| Formula | System | Method | Remark | Shortest Ti–I bond length [Å] | Longest Ti–I bond length [Å] | Smallest r(Ti–O) to a substrate atom [Å] | Maximum bond length r_max(Ti–O_surf) [Å] | Height along the surface normal, measured from the adsorbate-free slab's topmost heavy atom [Å] |
|---|---|---|---|---|---|---|---|---|
| hydroxylated anatase TiO2(001) slab with 4.7 terminally bound OH per nm² of surface | Ti atom (in I3Ti; bonded to 3 I, and to 2 O of the surface) of the adsorbed product of the step O-H* + TiI4 → O-TiI3* + HI, coverage 0.78 per nm² | r2SCAN+rVV10 | the real surface's full reconstruction is left out; the product may have lower forms | 2.55 | 2.68 | 1.82 | 2.08 | 1.3 |